Compound  Symmetry  Case  Functional  Remark  Smallest-magnitude principal value of the ¹¹B hyperfine tensor [MHz]  ¹¹B principal hyperfine component A$_{2}$ (intermediate in magnitude) [MHz]  Largest-magnitude principal value of the ¹¹B hyperfine tensor [MHz]  Core polarisation term of the ¹¹B isotropic HFCC [MHz]
boron nitride  F$\bar{4}$3m  N vacancy defect adjacent to a B vacancy defect, charge -1, spin 1/2, about Cs symmetry, nucleus: B with 4 N at 1.51 to 1.59 Å, 1.51 Å from the atom with the most spin  DFT-HSE06  in a test radical the isotropic part was over 25% off the all-electron value  -13.2  -20.7  -21.5  2.12